Simulation summary

Calculations on the etch step (*N)SiF3 + HF(g) + H2O(g) → *NH + H2O(g) + SiF4(g) (HF breaking the last Si-N back bond, with H2O as the proton's relay; once the site has reacted with 2 HF) on β-Si3N4(0001) with 6.0 F and 6.0 NH per nm² (1.50 nm² cell) with r²SCAN+rVV10 (remark: this method missed its lab check on barriers) yield an activation energy from the adsorbed state of 1.19 eV, a relative TS energy (separated reactants = 0) of 0.06 eV and an energy barrier for the back reaction from the adsorbed product complex of 1.67 eV.